Computed values

We ran r2SCAN+rVV10 on orthorhombic NaBi(IO3)4 in P2_12_12 and found that its lowest optical phonon frequency ω_opt(Γ) is 43 cm^-1, its maximum zone-center phonon frequency with LO-TO splitting is 809 cm^-1 and its smallest principal static dielectric constant is 13.81.
We ran r2SCAN+rVV10 on rhombohedral zirconium(IV) nitride (Zr3N4) in R-3m and found that its lowest optical phonon frequency ω_opt(Γ) is 85 cm^-1, its maximum zone-center phonon frequency with LO-TO splitting is 778 cm^-1 and its mean infrared-active phonon frequency is 153 cm^-1.